Computed values

| Compound | Case | Method | Remark | Stable charge across the gap of Si [e] |
|---|---|---|---|---|
| a Si dangling bond (backed by two O and one Si) with added NH2 near the interface of SiO2 on Si(001) (model 2) | 0.9 Å into the amorphous SiO2 from interface 1 | HSE06 | one site in one model; shallow levels aren't counted; a lower structure may be missing; its depth differs with its charge | 0.00 |